Computed values

## Cd2PbRbCsSe4 (space group Cm, #8)
DFT (PBEsol) results
cell volume per atom: 31.3 Å³/atom

## Cd2GeSe4 (space group I-42m, #121)
PET-MAD-S 1.6 (machine-learned potential) results
enthalpy of formation: -0.57 eV/atom

## Au6RuHf2(100) surface (space group C2/m, #12), t_film = 12.0 Å
r2SCAN+SOC results
remark: doubtful: it includes the strain energy of another functional's geometry
surface energy σ: 1.39 J/m^2

## In4PAsSb2 (space group P-4m2, #115), Ge incorporated on the Sb sublattice, on 1 of 8 sublattice sites
MACE-MPA-0 (machine-learned potential) results
substitution energy E_sub: 0.38 eV

## Sr6S5Se(010) surface (space group C2/m, #12), t_film = 12.7 Å
DFT (PBEsol) results
conduction band minimum below the vacuum level: 2.05 eV

## GaPt2CaSi(100) surface (space group P4/nmm, #129), t_film = 8.3 Å
HSE06 hybrid DFT results
remark: doubtful: it includes the strain energy of another functional's geometry
surface energy σ: 1.03 J/m^2

## tetragonal HfO2, W incorporated on the Hf sublattice, on 1 of 16 sublattice sites
r2SCAN meta-GGA results
remark: doubtful
calculated widest band gap in the vicinity of the Fermi level: 2.668 eV
experimental value: undoped HfO2 (phase not stated): band gap 5.68 eV

## Ti6In2O (space group P-3m1), (10-10) surface, 20.3 Å film
DFT (PBEsol) results
electronic density of states near the Fermi level (within about 0.2 eV): 1.194 states/eV per atom

## ordered Mg0.75Zn0.25O (space group Cm, #8), Au incorporated on the Mg sublattice (site 1 of 3), on 1 of 12 sublattice sites
MS0 results
remark: doubtful: it includes the strain energy of another functional's geometry
substitution energy E_sub: 7.60 eV

## Ga3AgAu4La2 (space group C222, #21), Sn incorporated on the Ga sublattice (4-fold site), on 1 of 9 sublattice sites
r2SCAN meta-GGA results
a-axis length: 6.385 Å
unit cell dimension b: 6.420 Å
c: 10.53 Å
mean dopant-site bond length (CN = 4): 2.836 Å
per-atom volume change ΔV/V0: 1.129 %

## GaAl2As2Sb (space group Imm2), neutral Al-on-Sb antisite, 30-atom cell, from the pure elements
PET-MAD-S 1.6 (machine-learned potential) results
defect formation energy: 2.48 eV

## IrCo2Pt (space group P4/nmm)
HSE06 hybrid DFT results
remark: doubtful: it includes the strain energy of another functional's geometry
enthalpy of formation: -0.08 eV/atom

## Ga2InAsSb2(010) surface (space group Imm2, #44), t_film = 12.9 Å
r2SCAN meta-GGA results
surface energy σ: 0.51 J/m^2

## PtRh2Sc3 (space group P4/mmm, #123), Ti incorporated on the Sc sublattice (next to 4 Pt and 4 Rh), 8.33% Ti doping
r2SCAN meta-GGA results
remark: doubtful: the k-mesh, or the interpolation on it, may be too coarse
a-axis length: 3.183 Å
c: 9.945 Å

## Hf6RuIn2 (space group P-62m), Zn substituting for In, 1 in 6
BEEF-vdW results
electronic density of states near the Fermi level (within about 0.4 eV): 1.072 states/eV per atom

## PbHfO3 (space group R-3), (11-20) surface, 11.3 Å film
vdW-DF2 results
VBM depth below vacuum: 6.38 eV

## VAgSrTe3 (space group P21/m, #11)
PET-OMat-S (machine-learned potential) results
cell volume per atom: 27.8 Å³/atom

## VLiSe2(11-20) surface (space group R3m, #160), t_film = 6.7 Å
HSE06 hybrid DFT results
calculated energy gap: 1.08 eV

## Sn4CuCo (space group P4/mmm, #123)
PET-OMat-S (machine-learned potential) results
remark: without LO-TO splitting
highest-frequency Γ mode without LO–TO splitting: 166 cm-1

## BaAl4Se7 (space group Pc), neutral Se vacancy (site 4 of 7), 24-atom cell, from the pure elements
LAK results
remark: doubtful: it includes the strain energy of another functional's geometry
defect formation energy: 3.06 eV

## IrRu7Si8 (space group Fmmm, #69), neutral Si monovacancy (next to 2 Ir and 6 Ru), supercell size: 32 atoms, reference: pure elements
HSE06 hybrid DFT results
remark: doubtful: it includes the strain energy of another functional's geometry
defect formation energy: -0.02 eV

## Zn6AuCuIr4 (space group C2/m, #12)
DFT (PBEsol) results
remark: doubtful: it relaxed to a cell whose proportions differ from the given one's by over 8%
cell volume per atom: 13.5 Å³/atom

## Ni4Y2GeAs3 (space group P-4m2, #115)
DFT (PBEsol) results
electronic density of states near the Fermi level (within about 0.4 eV): 0.486 states/eV per atom

## Co3WTi4 (space group P4/mmm, #123)
MACE-MPA-0 (machine-learned potential) results
remark: without LO-TO splitting
highest-frequency Γ mode without LO–TO splitting: 312 cm-1

## NiTiHf (space group Pnma, #62)
HSE06 hybrid DFT results
calculated energy gap: 0.00 eV

## Rh2MnSc (space group P4/mmm, #123), Zr incorporated on the Sc sublattice, on 1 of 8 sublattice sites
MACE-MPA-0 (machine-learned potential) results
substitution energy E_sub: 0.20 eV

## CuAu (space group Pmma, #51), neutral Cu monovacancy, 32-atom supercell, Cu-rich conditions
PET-MAD-S 1.6 (machine-learned potential) results
remark: doubtful: it relaxed to a cell whose proportions differ from the given one's by over 8%
defect formation energy: 0.59 eV

## Y3CuO (space group Cmcm), (100) surface, 7.1 Å film
r2SCAN+D3(BJ)-ATM results
electronic density of states near the Fermi level (within about 0.4 eV): 0.792 states/eV per atom

## NbBaP2O8 (space group P-3m1, #164), Si incorporated on the P sublattice, 16.7% Si doping
DFT (PBEsol) results
electronic density of states near the Fermi level (within about 0.4 eV): 0.332 states/eV per atom

## Sn3Ge4Si5 (space group P1, #1), neutral Si monovacancy (next to 2 Ge, 1 Si and 1 Sn), 24 atoms per supercell
r2SCAN meta-GGA results
avg. 1NN radial relaxation around the defect (+ outward, − inward): -0.367 Å
maximum change in position of a host atom: 1.314 Å

## Mo4Nb (space group I4/m, #87), Hf incorporated on the Nb sublattice, on 1 of 5 sublattice sites
r2SCAN meta-GGA results
electronic density of states near the Fermi level (within about 0.4 eV): 0.515 states/eV per atom

## PdTi4S8 (space group I-4m2, #119), neutral S monovacancy (3-fold site), 26 atoms per supercell
optB88-vdW results
calculated ε(lowest unoccupied) − ε(highest occupied): 0.000 eV